DFT results

G₀W₀@r²SCAN (with r²SCAN's spin-orbit coupling added) predicts that Hg2P2O7·2H2O (space group P-1) has a calculated smallest direct gap from G0W0 with spin-orbit coupling of 4.71 eV and a lowest direct bandgap relative to the fundamental bandgap (one-shot GW with spin-orbit interaction) of 0.10 eV.